SrNb2O6 (space group P63/mcm); r²SCAN shifted to the HSE06 gap; direct-transition absorption onset at α = 1 × 10⁴ cm⁻¹: 5.38 eV; calculated E_onset − E_g: 0.15 eV; direct-transition absorption onset at α = 10 × 10⁴ cm⁻¹: 5.46 eV; absorption coefficient at 589 nm from direct transitions: 0.00 per μm; limiting efficiency of a 0.5-micrometre-thick solar cell based on the direct absorption spectrum: 0.0 %
CuO (space group I4/m); r²SCAN shifted to the HSE06 gap; direct-transition absorption onset at α = 1 × 10⁴ cm⁻¹: 3.07 eV; calculated E_onset − E_g: 0.31 eV; direct-transition absorption onset at α = 10 × 10⁴ cm⁻¹: 3.17 eV; absorption coefficient at 589 nm from direct transitions: 0.00 per μm; limiting efficiency of a 0.5-micrometre-thick solar cell based on the direct absorption spectrum: 3.3 %
Cs6PbF8 (space group R-3); r²SCAN shifted to the HSE06 gap; direct-transition absorption onset at α = 1 × 10⁴ cm⁻¹: 6.22 eV; calculated E_onset − E_g: 0.08 eV; direct-transition absorption onset at α = 10 × 10⁴ cm⁻¹: 6.34 eV; absorption coefficient at 589 nm from direct transitions: 0.00 per μm; limiting efficiency of a 0.5-micrometre-thick solar cell based on the direct absorption spectrum: 0.0 %
ZrCl₄ (space group P2/c); r²SCAN+rVV10 shifted to the HSE06 gap; direct-transition absorption onset at α = 1 × 10⁴ cm⁻¹: 4.89 eV; calculated E_onset − E_g: 0.11 eV; direct-transition absorption onset at α = 10 × 10⁴ cm⁻¹: 5.05 eV; absorption coefficient at 589 nm from direct transitions: 0.00 per μm; limiting efficiency of a 0.5-micrometre-thick solar cell based on the direct absorption spectrum: 0.0 %
PbBe₂(PO₄)₂ (space group P2₁/c); r²SCAN shifted to the HSE06 gap; direct-transition absorption onset at α = 1 × 10⁴ cm⁻¹: 6.33 eV; calculated E_onset − E_g: 0.15 eV; direct-transition absorption onset at α = 10 × 10⁴ cm⁻¹: 6.48 eV; absorption coefficient at 589 nm from direct transitions: 0.00 per μm; limiting efficiency of a 0.5-micrometre-thick solar cell based on the direct absorption spectrum: 0.0 %
CoRe₂O₈·4H₂O (space group P-1); r²SCAN+U+rVV10 shifted to the HSE06 gap; direct-transition absorption onset at α = 1 × 10⁴ cm⁻¹: 4.06 eV; calculated E_onset − E_g: 0.12 eV; direct-transition absorption onset at α = 10 × 10⁴ cm⁻¹: 4.79 eV; absorption coefficient at 589 nm from direct transitions: 0.00 per μm; limiting efficiency of a 0.5-micrometre-thick solar cell based on the direct absorption spectrum: 0.0 %
CsLiTlCl₃ (space group P2₁/m); r²SCAN+rVV10 shifted to the HSE06 gap; direct-transition absorption onset at α = 1 × 10⁴ cm⁻¹: 5.04 eV; calculated E_onset − E_g: 0.33 eV; direct-transition absorption onset at α = 10 × 10⁴ cm⁻¹: 5.22 eV; absorption coefficient at 589 nm from direct transitions: 0.00 per μm; limiting efficiency of a 0.5-micrometre-thick solar cell based on the direct absorption spectrum: 0.0 %
Rb₃AgF₄ (space group Pmn2₁); r²SCAN shifted to the HSE06 gap; direct-transition absorption onset at α = 1 × 10⁴ cm⁻¹: 5.08 eV; calculated E_onset − E_g: 0.81 eV; direct-transition absorption onset at α = 10 × 10⁴ cm⁻¹: 6.53 eV; absorption coefficient at 589 nm from direct transitions: 0.00 per μm; limiting efficiency of a 0.5-micrometre-thick solar cell based on the direct absorption spectrum: 0.0 %
C₁₅H₁₄BrN₂O₃V (space group Pc); r²SCAN+rVV10 shifted to the HSE06 gap; direct-transition absorption onset at α = 1 × 10⁴ cm⁻¹: 3.38 eV; calculated E_onset − E_g: 0.02 eV; direct-transition absorption onset at α = 10 × 10⁴ cm⁻¹: 3.42 eV; absorption coefficient at 589 nm from direct transitions: 0.00 per μm; limiting efficiency of a 0.5-micrometre-thick solar cell based on the direct absorption spectrum: 1.8 %
Ba₃Y₂MoO₉ (space group Immm); r²SCAN shifted to the HSE06 gap; direct-transition absorption onset at α = 1 × 10⁴ cm⁻¹: 2.92 eV; calculated E_onset − E_g: 0.15 eV; direct-transition absorption onset at α = 10 × 10⁴ cm⁻¹: 4.08 eV; absorption coefficient at 589 nm from direct transitions: 0.00 per μm; limiting efficiency of a 0.5-micrometre-thick solar cell based on the direct absorption spectrum: 3.9 %
Cs2AsOF5 (space group I4mm); r²SCAN shifted to the HSE06 gap; direct-transition absorption onset at α = 1 × 10⁴ cm⁻¹: 5.56 eV; calculated E_onset − E_g: 0.14 eV; direct-transition absorption onset at α = 10 × 10⁴ cm⁻¹: 8.14 eV; absorption coefficient at 589 nm from direct transitions: 0.00 per μm; limiting efficiency of a 0.5-micrometre-thick solar cell based on the direct absorption spectrum: 0.0 %
Ba3La2Cr2Ti3O15 (space group Cmmm); r²SCAN+U shifted to the HSE06 gap; direct-transition absorption onset at α = 1 × 10⁴ cm⁻¹: 2.95 eV; calculated E_onset − E_g: 0.07 eV; direct-transition absorption onset at α = 10 × 10⁴ cm⁻¹: 3.64 eV; absorption coefficient at 589 nm from direct transitions: 0.00 per μm; limiting efficiency of a 0.5-micrometre-thick solar cell based on the direct absorption spectrum: 5.0 %
CeHICl (space group P6₃mc); r²SCAN+rVV10 shifted to the HSE06 gap; direct-transition absorption onset at α = 1 × 10⁴ cm⁻¹: 4.12 eV; calculated E_onset − E_g: 0.01 eV; direct-transition absorption onset at α = 10 × 10⁴ cm⁻¹: 6.31 eV; absorption coefficient at 589 nm from direct transitions: 0.00 per μm; limiting efficiency of a 0.5-micrometre-thick solar cell based on the direct absorption spectrum: 0.0 %
Na₂ScGaBr₆ (space group R3); r²SCAN+rVV10 shifted to the HSE06 gap; direct-transition absorption onset at α = 1 × 10⁴ cm⁻¹: 3.50 eV; calculated E_onset − E_g: 0.12 eV; direct-transition absorption onset at α = 10 × 10⁴ cm⁻¹: 3.52 eV; absorption coefficient at 589 nm from direct transitions: 0.00 per μm; limiting efficiency of a 0.5-micrometre-thick solar cell based on the direct absorption spectrum: 1.2 %
Cs3ICl2 (space group P-3m1); r²SCAN shifted to the HSE06 gap+SOC; direct-transition absorption onset at α = 1 × 10⁴ cm⁻¹: 4.96 eV; calculated E_onset − E_g: 0.27 eV; direct-transition absorption onset at α = 10 × 10⁴ cm⁻¹: 5.82 eV; absorption coefficient at 589 nm from direct transitions: 0.00 per μm; limiting efficiency of a 0.5-micrometre-thick solar cell based on the direct absorption spectrum: 0.0 %
Ba₃SiO₃(PO₄)(OH) (space group C2); r²SCAN shifted to the HSE06 gap; direct-transition absorption onset at α = 1 × 10⁴ cm⁻¹: 7.04 eV; calculated E_onset − E_g: 0.19 eV; direct-transition absorption onset at α = 10 × 10⁴ cm⁻¹: 7.42 eV; absorption coefficient at 589 nm from direct transitions: 0.00 per μm; limiting efficiency of a 0.5-micrometre-thick solar cell based on the direct absorption spectrum: 0.0 %
VOF3 (space group Cm); r²SCAN+rVV10 shifted to the HSE06 gap; direct-transition absorption onset at α = 1 × 10⁴ cm⁻¹: 5.02 eV; calculated E_onset − E_g: 0.17 eV; direct-transition absorption onset at α = 10 × 10⁴ cm⁻¹: 5.49 eV; absorption coefficient at 589 nm from direct transitions: 0.00 per μm; limiting efficiency of a 0.5-micrometre-thick solar cell based on the direct absorption spectrum: 0.0 %
Bi₂SiO₅ (space group C2/c); r²SCAN shifted to the HSE06 gap; direct-transition absorption onset at α = 1 × 10⁴ cm⁻¹: 4.28 eV; calculated E_onset − E_g: 0.06 eV; direct-transition absorption onset at α = 10 × 10⁴ cm⁻¹: 4.61 eV; absorption coefficient at 589 nm from direct transitions: 0.00 per μm; limiting efficiency of a 0.5-micrometre-thick solar cell based on the direct absorption spectrum: 0.0 %
SrIn₂SnBr₆ (space group R3); r²SCAN+rVV10 shifted to the HSE06 gap; direct-transition absorption onset at α = 1 × 10⁴ cm⁻¹: 3.45 eV; calculated E_onset − E_g: 0.14 eV; direct-transition absorption onset at α = 10 × 10⁴ cm⁻¹: 3.97 eV; absorption coefficient at 589 nm from direct transitions: 0.00 per μm; limiting efficiency of a 0.5-micrometre-thick solar cell based on the direct absorption spectrum: 1.6 %
Bi2(SeO3)3 (space group P21/c); r²SCAN shifted to the HSE06 gap; direct-transition absorption onset at α = 1 × 10⁴ cm⁻¹: 4.87 eV; calculated E_onset − E_g: 0.09 eV; direct-transition absorption onset at α = 10 × 10⁴ cm⁻¹: 5.10 eV; absorption coefficient at 589 nm from direct transitions: 0.00 per μm; limiting efficiency of a 0.5-micrometre-thick solar cell based on the direct absorption spectrum: 0.0 %
In(NH₃)₂F₃ (space group C2/m); r²SCAN+rVV10 shifted to the HSE06 gap; direct-transition absorption onset at α = 1 × 10⁴ cm⁻¹: 6.82 eV; calculated E_onset − E_g: 0.63 eV; direct-transition absorption onset at α = 10 × 10⁴ cm⁻¹: 7.68 eV; absorption coefficient at 589 nm from direct transitions: 0.00 per μm; limiting efficiency of a 0.5-micrometre-thick solar cell based on the direct absorption spectrum: 0.0 %
KEuBr₃ (space group R-3); r²SCAN+rVV10 shifted to the HSE06 gap; direct-transition absorption onset at α = 1 × 10⁴ cm⁻¹: 3.91 eV; calculated E_onset − E_g: 0.61 eV; direct-transition absorption onset at α = 10 × 10⁴ cm⁻¹: 3.96 eV; absorption coefficient at 589 nm from direct transitions: 0.00 per μm; limiting efficiency of a 0.5-micrometre-thick solar cell based on the direct absorption spectrum: 0.4 %
β-NaLiSO₄; r²SCAN shifted to the HSE06 gap; direct-transition absorption onset at α = 1 × 10⁴ cm⁻¹: 8.81 eV; calculated E_onset − E_g: 1.13 eV; direct-transition absorption onset at α = 10 × 10⁴ cm⁻¹: 9.63 eV; absorption coefficient at 589 nm from direct transitions: 0.00 per μm; limiting efficiency of a 0.5-micrometre-thick solar cell based on the direct absorption spectrum: 0.0 %
C₂₆H₂₈Cl₂CuN₄O₈ (space group P-1); r²SCAN+rVV10 shifted to the HSE06 gap; direct-transition absorption onset at α = 1 × 10⁴ cm⁻¹: 4.02 eV; calculated E_onset − E_g: 0.51 eV; direct-transition absorption onset at α = 10 × 10⁴ cm⁻¹: 4.78 eV; absorption coefficient at 589 nm from direct transitions: 0.00 per μm; limiting efficiency of a 0.5-micrometre-thick solar cell based on the direct absorption spectrum: 0.1 %
K₅TlCl₆ (space group C2/m); r²SCAN+rVV10 shifted to the HSE06 gap; direct-transition absorption onset at α = 1 × 10⁴ cm⁻¹: 5.53 eV; calculated E_onset − E_g: 0.02 eV; direct-transition absorption onset at α = 10 × 10⁴ cm⁻¹: 5.76 eV; absorption coefficient at 589 nm from direct transitions: 0.00 per μm; limiting efficiency of a 0.5-micrometre-thick solar cell based on the direct absorption spectrum: 0.0 %
KCeSiS₄ (space group P2₁/m); r²SCAN+rVV10 shifted to the HSE06 gap; direct-transition absorption onset at α = 1 × 10⁴ cm⁻¹: 3.29 eV; calculated E_onset − E_g: 0.00 eV; direct-transition absorption onset at α = 10 × 10⁴ cm⁻¹: 5.64 eV; absorption coefficient at 589 nm from direct transitions: 0.00 per μm; limiting efficiency of a 0.5-micrometre-thick solar cell based on the direct absorption spectrum: 1.5 %
Na5Mo2F13 (space group C2/m); r²SCAN+U shifted to the HSE06 gap; direct-transition absorption onset at α = 1 × 10⁴ cm⁻¹: 4.42 eV; calculated E_onset − E_g: 0.45 eV; direct-transition absorption onset at α = 10 × 10⁴ cm⁻¹: 7.18 eV; absorption coefficient at 589 nm from direct transitions: 0.00 per μm; limiting efficiency of a 0.5-micrometre-thick solar cell based on the direct absorption spectrum: 0.0 %
Rb₂Ni₂TeO₆ (space group C2/m); r²SCAN+U shifted to the HSE06 gap; direct-transition absorption onset at α = 1 × 10⁴ cm⁻¹: 4.94 eV; calculated E_onset − E_g: 0.84 eV; direct-transition absorption onset at α = 10 × 10⁴ cm⁻¹: 5.23 eV; absorption coefficient at 589 nm from direct transitions: 0.00 per μm; limiting efficiency of a 0.5-micrometre-thick solar cell based on the direct absorption spectrum: 0.0 %
K₃CeAc₂S₆ (space group C2/m); r²SCAN+rVV10 shifted to the HSE06 gap; direct-transition absorption onset at α = 1 × 10⁴ cm⁻¹: 3.25 eV; calculated E_onset − E_g: 0.02 eV; direct-transition absorption onset at α = 10 × 10⁴ cm⁻¹: 5.45 eV; absorption coefficient at 589 nm from direct transitions: 0.00 per μm; limiting efficiency of a 0.5-micrometre-thick solar cell based on the direct absorption spectrum: 1.2 %
NaLiBa₂Br₆ (space group P2₁/c); r²SCAN+rVV10 shifted to the HSE06 gap; direct-transition absorption onset at α = 1 × 10⁴ cm⁻¹: 5.95 eV; calculated E_onset − E_g: 0.08 eV; direct-transition absorption onset at α = 10 × 10⁴ cm⁻¹: 6.35 eV; absorption coefficient at 589 nm from direct transitions: 0.00 per μm; limiting efficiency of a 0.5-micrometre-thick solar cell based on the direct absorption spectrum: 0.0 %
SrCa₂MoN₄ (space group Pbca); r²SCAN shifted to the HSE06 gap; direct-transition absorption onset at α = 1 × 10⁴ cm⁻¹: 3.52 eV; calculated E_onset − E_g: 0.07 eV; direct-transition absorption onset at α = 10 × 10⁴ cm⁻¹: 3.66 eV; absorption coefficient at 589 nm from direct transitions: 0.00 per μm; limiting efficiency of a 0.5-micrometre-thick solar cell based on the direct absorption spectrum: 1.2 %
La(CO₃)(OH) (space group P2₁2₁2₁); r²SCAN shifted to the HSE06 gap; direct-transition absorption onset at α = 1 × 10⁴ cm⁻¹: 7.48 eV; calculated E_onset − E_g: 0.16 eV; direct-transition absorption onset at α = 10 × 10⁴ cm⁻¹: 7.61 eV; absorption coefficient at 589 nm from direct transitions: 0.00 per μm; limiting efficiency of a 0.5-micrometre-thick solar cell based on the direct absorption spectrum: 0.0 %